DFT results

niobium vanadium silicide NbV$_{2}$Si (space group Ama2), (100) in-plane biaxial strain of +1%
functional: DFT-r2SCAN
longest V–neighbour distance in the first coordination sphere: 2.988 Å
lattice strain Δd/d$_{0}$ of the (100) planes: -0.789 %

LuCr$_{2}$Ga$_{2}$ intermetallic (space group I4/mmm)
functional: MACE-MPA-0 (machine-learned potential)
formation energy from the elements: -0.07 eV per atom

CsPbCoH6 (space group Cm)
functional: DFT-PBEsol
remark: doubtful
hole effective mass (harmonic mean over directions): 2.705 m₀

scheelite-type YVO$_{4}$ (space group I4$_{1}$/a)
functional: WC
theoretical smallest direct gap: 2.831 eV
experimental value: YVO4 (I41/amd): band gap = 3.8 eV

Zr5SSe8Te (space group P3m1)
functional: r2SCAN+D3(BJ)
ρ: 5.367 g/cm^3
⟨d$_{NN}$⟩: 2.686 Å
a: 3.790 Å
c-axis length: 31.03 Å
mean distance between the zirconium site and the 6 closest atoms: 2.698 Å

yttrium scandium aluminum oxide Y$_{3}$ScAl$_{4}$O$_{12}$ (space group Pm)
functional: DFT-r2SCAN
bulk modulus B$_{0}$: 215 GPa

Li2CrBr4 (space group C2/m)
functional: DFT-HSE06
theoretical band gap: 2.94 eV

C$_{6}$H$_{11}$NO$_{5}$ (space group P1)
functional: HSE06+BSE
exciton binding energy (lowest direct state): 3.183 eV
589 nm refractive index with excitonic contributions included: 1.658

lanthanum aluminum silicide La$_{2}$AlSi (space group Amm2)
functional: optB88-vdW
remark: without LO-TO splitting
highest phonon wavenumber at q = 0 (without LO–TO splitting): 312 cm^-1

Nb$_{4}$Te$_{7}$Se (space group Cm)
functional: TPSS
density of states within about 0.4 eV of the Fermi energy: 0.768 states/eV per atom

ruthenium cobalt silicide RuCo$_{3}$Si$_{8}$ (space group Cmmm)
functional: PET-OMat-S (machine-learned potential)
V/N: 13.6 A^3/atom

MgB$_{2}$O$_{4}$ (space group I4/m)
functional: SevenNet-l3i5 (machine-learned potential)
V/N: 10.0 A^3/atom

TiMo3Si2C6 (space group P3m1)
functional: DFT-r2SCAN
V/N: 12.0 A^3/atom

GeSb4STe6 (space group P-3m1)
functional: DFT (LDA)
theoretical band gap: 0.22 eV

strontium bismuth lead oxide SrBi$_{2}$PbO$_{6}$ (space group R3)
functional: LDA+U
remark: doubtful
m$_{e}$*: 3.77 m₀

Cs$_{4}$MgCdPb$_{2}$ intermetallic (space group C2/m)
functional: DFT-PBEsol
remark: doubtful: the gap is so narrow that the bands may be inverted
m$_{e}$*: 0.18 m₀